Calculated properties

Task: estimate the r2SCAN+rVV10 result for NiGaSn2O6 in R3 (remark: doubtful: it includes the strain energy of another functional's geometry).
Answer: formation energy per atom -1.66 eV atom⁻¹